DFT results

## Sr4Zn3In (space group I4/mmm)
r2SCAN results
volume: 30.5 Å³/atom

## CaAu3Ge (space group P4/nmm)
r2SCAN results
volume: 21.0 Å³/atom

## Au2Bi (space group I4/mmm)
r2SCAN results
reflectance (450 nm): 70 %
reflectance (550 nm): 78 %
reflectance (633 nm): 74 %
reflectance (650 nm): 72 %

## PdH2S4O14 (space group P21/c)
r2SCAN+rVV10 results
gap slope with pressure: -30.5 meV/GPa
computed gap slope with log volume: 0.71 eV
computed least direct gap slope with log volume: -0.68 eV
log moment slope with log volume: 0.00
hydrostatic bulk modulus: 23.3 GPa

## Ba2AlBiAs (space group P2_1/m)
r2SCAN+rVV10 results
mean Bader charge (Ba): 1.27 e
mean Bader charge (Al): 0.96 e
mean Bader charge (Bi): -1.57 e
mean Bader charge (As): -1.94 e

## LiAgF4 (space group C2/c)
r2SCAN results
gap slope with pressure: -48.2 meV/GPa
computed gap slope with log volume: 1.86 eV
computed least direct gap slope with log volume: 1.58 eV
hydrostatic bulk modulus: 38.5 GPa

## NaCuZrSe2S (space group Cmcm)
r2SCAN results
mean Bader basin volume (Na): 10.0 Å³
mean Bader basin volume (Cu): 13.0 Å³
mean Bader basin volume (Zr): 13.1 Å³
mean Bader basin volume (Se): 32.1 Å³
mean Bader basin volume (S): 26.1 Å³

## AcGaF6 (space group R-3m)
r2SCAN results
energy above hull: 1 meV/atom
cohesive energy: 5.19 eV/atom
density: 6.67 g/cm³
formation energy with spin-orbit coupling: -3.735 eV/atom

## BaGeP (space group P2_1/m)
r2SCAN+rVV10 results
wavelength (dip in reflectance): 450 nm
reflectance (dip in reflectance): 24 %

## La2Rh9B6 (space group P6/mmm)
r2SCAN results
interband ε2 (3 eV): 10
interband ε2 (5 eV): 9.6

## Mg5Pd (space group P4/mmm)
r2SCAN results
plasma frequency: 6.44 eV
rms Fermi velocity: 10.5 ×10⁵ m/s
resistivity times mean free path: 13.4 ×10⁻¹⁶ Ω m²
lowest plasma frequency: 6.19 eV
highest plasma frequency: 6.92 eV
resistivity times mean free path along best axis: 13.3 ×10⁻¹⁶ Ω m²

## Pd6Cu5Te (space group Immm)
r2SCAN results
formation energy: -0.16 eV/atom

## C16H10BrNO4 (space group P-1)
r2SCAN + SOC results
valence spin splitting: 0.00 meV
valence spin splitting coefficient α: 0.00 eV Å
conduction spin splitting: 0.00 meV
conduction spin splitting coefficient α: 0.00 eV Å

## MgThNpO6 (space group P-31c)
r2SCAN+U results
electrons per atom (filled shells, Th 6d): 1.3
band centre from the valence band top (filled shells, Th 6d): -2.90 eV
electrons per atom (filled shells, Th 5f): 0.6
band centre from the valence band top (filled shells, Th 5f): -1.80 eV
electrons per atom (filled shells, Np 6d): 1.7
band centre from the valence band top (filled shells, Np 6d): -3.39 eV

## Sc4ZrIr5 (space group P4/mmm)
r2SCAN results
resistivity times mean free path along worst axis: 26.0 ×10⁻¹⁶ Ω m²

## TlFeBr3 (space group Pnma)
r2SCAN+U+rVV10 results
field gradient Vzz (Tl): -3.68 ×10²¹ V/m²
field gradient's asymmetry (Tl): 0.18
field gradient Vzz (Fe): 17.4 ×10²¹ V/m²
field gradient's asymmetry (Fe): 0.08

## CaNi3Cu2 (space group P6/mmm)
r2SCAN results
site moments (Ni): 0.23 μB

## Rb3Ce2PaS6 (space group C2/m)
r2SCAN+rVV10 results
mean Bader basin volume (Rb): 27.9 Å³
mean Bader basin volume (Ce): 21.3 Å³
mean Bader basin volume (Pa): 21.3 Å³
mean Bader basin volume (S): 33.4 Å³

## AlWO4 (space group Cmmm)
r2SCAN+U results
bulk over shear modulus: 1.92
longitudinal sound speed: 7.47 km/s
transverse sound speed: 4.14 km/s
mean sound speed: 4.61 km/s
Debye temperature: 636 K
minimum lattice thermal conductivity: 1.9 W/(m K)

## RbYSe2 (space group P6_3/mmc)
HSE06 results
computed band gap: 2.82 eV

## K2Ga2Sb2O7 (space group P-3m1)
r2SCAN results
volume: 18.1 Å³/atom

## NbMo2Se4S2 (space group R3m)
r2SCAN+rVV10 results
computed band gap: 0.00 eV

## Na2BeCl4 (space group Pnma)
r2SCAN results
electron density of states mass: 0.45 m_e
effective density of conduction states at 300 K: 7.6e+18 per cm³
distance to the next conduction band: 0.80 eV
hole mass: 5.8 m_e
hole density of states mass: 5.4 m_e
effective density of valence states at 300 K: 3.1e+20 per cm³

## BaPtBiAs (space group Cmcm)
r2SCAN+rVV10 results
interband ε2 (3 eV): 11
interband ε2 (5 eV): 7.3

## KEu(CO3)2 (space group C2/c)
r2SCAN results
electron density of states mass: 11 m_e
effective density of conduction states at 300 K: 8.8e+20 per cm³
distance to the next conduction band of its spin: 0.00 eV
distance to the conduction bottom of the other spin: 4.04 eV
hole mass: 2.4 m_e
hole density of states mass: 2.2 m_e

## Tl2HgNpBr6 (space group R3)
r2SCAN+U results
mean Bader basin volume (Tl): 33.9 Å³
mean Bader basin volume (Hg): 47.7 Å³
mean Bader basin volume (Np): 19.6 Å³
mean Bader basin volume (Br): 41.3 Å³

## Y2MnNiGe4 (space group Amm2)
r2SCAN results
states at the Fermi level: 0.50 per eV per atom

## Y5Zn2Sb (space group I4/mcm)
r2SCAN results
electrons per atom (filled shells, Y 4d): 2.2
band centre from the Fermi level (filled shells, Y 4d): -1.60 eV
electrons per atom (filled shells, Zn 3d): 9.9
band centre from the Fermi level (filled shells, Zn 3d): -7.20 eV
electrons per atom (filled shells, Sb 5s): 1.5
band centre from the Fermi level (filled shells, Sb 5s): -9.94 eV

## Ti4Co4Ge7 (space group I4/mmm)
r2SCAN results
nearest neighbours (Co–Ge): 2.36 Å
nearest neighbours (Ge–Ge): 2.48 Å
nearest neighbours (Ti–Ge): 2.58 Å

## InO(OH) (indium oxyhydroxide) (space group Pmn2_1)
r2SCAN results
electron density of states mass: 0.26 m_e
effective density of conduction states at 300 K: 3.4e+18 per cm³
distance to the next conduction band: 4.80 eV
hole mass: 2.8 m_e
hole density of states mass: 4.5 m_e
effective density of valence states at 300 K: 2.4e+20 per cm³

## Mg4Ag2ZnGa2 (space group P-1)
r2SCAN results
reflectance (450 nm): 78 %
reflectance (550 nm): 77 %
reflectance (633 nm): 74 %
reflectance (650 nm): 73 %

## La2RhIrP2O2 (space group P-4m2)
r2SCAN results
volume: 17.4 Å³/atom